Simulation summary

r2SCAN run on ZnSnPb5Se7 (space group R3m) finished: hole mass (harmonic mean over directions) = 0.638 m_e
r2SCAN run on LiYNiSn (space group F-43m) finished: hole mass (harmonic mean over directions) = 0.282 m_e
WC run on ordered Zr0.5Ti0.5PdSi (space group P-4m2) finished: hole mass (harmonic mean over directions) = 0.759 m_e
PBEsol run on BiScPb2O6 (space group R-3) (remark: doubtful) finished: hole mass (harmonic mean over directions) = 1.453 m_e
PBEsol run on MgB4 (space group Pnma), +3.6% biaxial strain in the (001) plane, other dimensions held (remark: doubtful: the gap is so narrow that the bands may be inverted) finished: hole mass (harmonic mean over directions) = 0.178 m_e
HSE06 run on CsPF4 (space group C2) (remark: doubtful) finished: hole mass (harmonic mean over directions) = 5.386 m_e
EV93 run on Ga2Al3BAs6 (space group Cm), +2.4% biaxial strain in the (010) plane, other dimensions held finished: hole mass (harmonic mean over directions) = 0.186 m_e
r2SCAN run on MoNb2O8 (space group Cmm2) finished: hole mass (harmonic mean over directions) = 2.255 m_e
rVV10 run on PbSnS2 (space group Amm2), +2% biaxial strain in the (001) plane finished: hole mass (harmonic mean over directions) = 0.235 m_e, energy relative to the unstrained cell = 7.372 meV/atom, mean in-plane stress, positive in tension = 2.256 GPa
PBEsol run on chalcopyrite GaAgS2, (110) in-plane biaxial strain of +0.8% finished: hole mass (harmonic mean over directions) = 0.357 m_e, energy relative to the unstrained cell = 0.846 meV/atom, mean in-plane stress, positive in tension = 0.906 GPa
r2SCAN+D3(BJ) run on C4H6AuF6N2P (space group Pa-3), -1% uniaxial strain along [110] (remark: doubtful) finished: hole mass (harmonic mean over directions) = 4.466 m_e
LAK run on ordered Sc0.2Al0.8N (space group Immm), (001) in-plane biaxial strain of -3.6% finished: hole mass (harmonic mean over directions) = 0.577 m_e, energy relative to the unstrained cell = 49.62 meV/atom, mean in-plane stress, positive in tension = -26.03 GPa